Simulation summary

rhombohedral Sc2In2AlN5 (R3m), Cd substitutional on Al (Cd_Al), 1 in every 4 substituted; DFT-PBEsol (remark: doubtful); net spin moment of the cell: 0.376 μB; largest spin moment on one atom: 0.065 μB
HfSSe (P3m1), sheet, 1 layer; HSE06@PBE; ionization potential: 6.2 eV